DFT results

Cd2S3SeSn2 [Cm] by DFT-PBEsol => density 5.567 g/cm³, mean distance to the nearest neighbour 2.571 Å, lattice constant a 15.16 Å, lattice constant b 3.982 Å, lattice constant c 6.358 Å, β of the conventional cell 97.79 °
Ge2NiPtZr2 [P-4m2] by DFT-r2SCAN => density 8.849 g/cm³, mean distance to the nearest neighbour 2.574 Å, lattice constant a 4.241 Å, lattice constant c 6.068 Å, mean distance from the Zr site to its 10 nearest neighbours 2.850 Å
Ga2Ir [Immm] by DFT-r2SCAN => density 10.85 g/cm³, mean distance to the nearest neighbour 2.545 Å, lattice constant a 4.150 Å, lattice constant b 4.160 Å, lattice constant c 5.881 Å, mean distance from the Ga site to its 7 nearest neighbours 2.713 Å
Bi2HfRu2Zr [P-4m2] by DFT-r2SCAN => density 11.21 g/cm³, mean distance to the nearest neighbour 2.774 Å, lattice constant a 4.533 Å, lattice constant c 6.416 Å, mean distance from the Bi site to its 4 nearest neighbours 2.776 Å
ClHgIO2PbSr [Cm] by DFT-HSE06 => density 6.478 g/cm³, mean distance to the nearest neighbour 2.490 Å, lattice constant b 4.056 Å, lattice constant c 8.636 Å, β of the conventional cell 122.4 °
CsCu2S4V [Ama2] by DFT-HSE06 => density 3.637 g/cm³, mean distance to the nearest neighbour 2.371 Å, lattice constant a 7.631 Å, lattice constant b 19.23 Å, lattice constant c 5.464 Å, mean distance from Cs to its 19 nearest neighbours 4.065 Å
Br2CsF4RbTe [I-4m2] by DFT-r2SCAN => density 3.617 g/cm³, mean distance to the nearest neighbour 2.409 Å, lattice constant a 7.513 Å, lattice constant c 9.465 Å, mean distance from Rb to its 4 nearest neighbours 2.848 Å, mean distance from Cs to its 4 nearest neighbours 2.974 Å
MgLaAlPb2 [P3m1] by DFT-PBEsol => density 7.035 g/cm³, mean distance to the nearest neighbour 2.940 Å, lattice constant a 4.697 Å, lattice constant c 7.469 Å, mean distance from the La site to its 6 nearest neighbours 3.260 Å
LuScTi4Co6 [I4/mmm] by DFT-r2SCAN => density 7.370 g/cm³, mean distance to the nearest neighbour 2.594 Å, lattice constant a 4.304 Å, lattice constant c 18.61 Å, mean distance from Sc to its 14 nearest neighbours 2.927 Å, mean distance from Lu to its 14 nearest neighbours 2.929 Å
CSi7 [R3m] by DFT-PBEsol => density 2.473 g/cm³, mean distance to the nearest neighbour 2.179 Å, lattice constant a 3.653 Å, lattice constant c 36.36 Å, mean distance from the C site to its 4 nearest neighbours 2.110 Å
NbSiTi [I4mm] by DFT-r2SCAN => density 5.893 g/cm³, mean distance to the nearest neighbour 2.725 Å, lattice constant a 3.352 Å, lattice constant c 8.472 Å, mean distance from the Si site to its 12 nearest neighbours 2.860 Å
elpasolite Br6Cs2NaSc by DFT-HSE06 => density 3.857 g/cm³, mean distance to the nearest neighbour 2.942 Å, lattice constant a 11.19 Å, mean distance from the Sc site to its 6 nearest neighbours 2.652 Å; vs experiment: a = 11.07 Å (elpasolite (cubic K2NaAlF6 type), powder X-ray diffraction)
Al2GaN4Sc [R3m] by DFT-PBEsol => density 5.007 g/cm³, mean distance to the nearest neighbour 2.084 Å, lattice constant a 2.982 Å, lattice constant c 29.03 Å, mean distance from the Al site to its 6 nearest neighbours 2.069 Å
PdAuCuZn [Pmmm] by DFT-PBEsol => density 12.84 g/cm³, mean distance to the nearest neighbour 2.646 Å, lattice constant a 3.617 Å, lattice constant b 3.862 Å, lattice constant c 4.001 Å, mean distance from the Pd site to its 12 nearest neighbours 2.708 Å
AlAsGaN [R3m] by DFT-r2SCAN => density 4.715 g/cm³, mean distance to the nearest neighbour 2.072 Å, lattice constant a 3.558 Å, lattice constant c 35.78 Å, mean distance from the As site to its 4 nearest neighbours 2.355 Å
CuRh [R-3m] by DFT-r2SCAN => density 10.79 g/cm³, mean distance to the nearest neighbour 2.602 Å, lattice constant a 2.650 Å, lattice constant c 12.63 Å, mean distance from the Rh site to its 12 nearest neighbours 2.626 Å
AgIO3 [R3m] by DFT-r2SCAN => density 5.357 g/cm³, mean distance to the nearest neighbour 1.945 Å, lattice constant a 5.973 Å, lattice constant c 8.510 Å, mean distance from the Ag site to its 12 nearest neighbours 3.109 Å; vs experiment: AgIO3 (orthorhombic, Pca21): density 5.89 g/cm³
nickel monoboride [I4_1/amd] by DFT-r2SCAN => density 7.296 g/cm³, mean distance to the nearest neighbour 1.932 Å, lattice constant a 2.938 Å, lattice constant c 14.66 Å, shortest distance from Ni to another atom 2.082 Å; vs experiment: NiB (CrB type, Cmcm): density 7.13 g/cm³
AuNTi3 [Pm-3m], biaxially strained by +3% in the (001) plane by DFT-r2SCAN => density 8.140 g/cm³, mean distance to the nearest neighbour 2.237 Å, shortest distance from N to its first shell of neighbours 2.012 Å, longest distance from N to its first shell of neighbours 2.120 Å, strain normal to the (001) plane -2.258 %
LaLiTe2 [P-3m1] by DFT-r2SCAN => density 5.201 g/cm³, mean distance to the nearest neighbour 3.148 Å, lattice constant a 4.480 Å, lattice constant c 7.368 Å, mean distance from the Li site to its 6 nearest neighbours 3.120 Å
PbGa2S2Se2 [Cccm] by DFT-HSE06 => density 5.348 g/cm³, mean distance to the nearest neighbour 2.446 Å, lattice constant a 6.177 Å, lattice constant b 10.61 Å, lattice constant c 10.78 Å, mean distance from the Pb site to its 8 nearest neighbours 3.182 Å
Be2Cd3S3Te2 [R3m] by DFT-r2SCAN => density 4.812 g/cm³, mean distance to the nearest neighbour 2.401 Å, lattice constant a 4.068 Å, lattice constant c 51.05 Å, mean distance from the Be site to its 4 nearest neighbours 2.402 Å
DyO8V2Y [I-4m2] by DFT-PBEsol => density 5.065 g/cm³, mean distance to the nearest neighbour 1.804 Å, lattice constant a 7.108 Å, lattice constant c 6.246 Å, mean distance from Y to its 8 nearest neighbours 2.353 Å, mean distance from Dy to its 8 nearest neighbours 2.357 Å
MgO4Y2 [Cmce] by DFT-HSE06 => density 5.183 g/cm³, mean distance to the nearest neighbour 2.058 Å, lattice constant a 5.346 Å, lattice constant b 11.53 Å, lattice constant c 5.532 Å, mean distance from the Y site to its 8 nearest neighbours 2.497 Å
O9Sr3W2 [R-3m] by DFT-HSE06 => density 7.152 g/cm³, mean distance to the nearest neighbour 2.041 Å, lattice constant a 5.553 Å, lattice constant c 20.20 Å, mean distance from the Sr site to its 12 nearest neighbours 2.781 Å
W3Ru [Immm] by DFT-r2SCAN => density 17.56 g/cm³, mean distance to the nearest neighbour 2.669 Å, lattice constant a 3.127 Å, lattice constant b 4.467 Å, lattice constant c 8.835 Å, mean distance from the W site to its 8 nearest neighbours 2.708 Å
Ag2CaNi2Si4Sr [C222] by DFT-r2SCAN => density 5.399 g/cm³, mean distance to the nearest neighbour 2.586 Å, lattice constant a 5.943 Å, lattice constant b 9.934 Å, lattice constant c 5.972 Å, mean distance from the Ni site to its 4 nearest neighbours 2.465 Å
C4Nb3Si2Ti3 [P3m1] by DFT-r2SCAN => density 5.806 g/cm³, mean distance to the nearest neighbour 2.239 Å, lattice constant a 3.129 Å, lattice constant c 17.76 Å, mean distance from the Nb site to its first shell of neighbours 2.228 Å
Ni2PtSe6 [R-3] by r²SCAN+D3(BJ) => density 7.707 g/cm³, mean distance to the nearest neighbour 2.401 Å, lattice constant a 6.251 Å, lattice constant c 15.02 Å, mean distance from Ni to its 6 nearest neighbours 2.390 Å, mean distance from Pt to its 6 nearest neighbours 2.502 Å
KNaTe [F-43m] by DFT-r2SCAN => density 2.671 g/cm³, mean distance to the nearest neighbour 3.371 Å, lattice constant a 7.785 Å, mean distance from the K site to its 4 nearest neighbours 3.371 Å
RuSc4 [I4/m] by DFT-r2SCAN => density 4.307 g/cm³, mean distance to the nearest neighbour 2.748 Å, lattice constant a 8.134 Å, lattice constant c 3.273 Å, mean distance from the Sc site to its 12 nearest neighbours 3.176 Å
Ga2PSb [I-42d] by DFT-r2SCAN => density 5.027 g/cm³, mean distance to the nearest neighbour 2.446 Å, lattice constant a 5.795 Å, lattice constant c 11.49 Å, mean distance from the P site to its 4 nearest neighbours 2.384 Å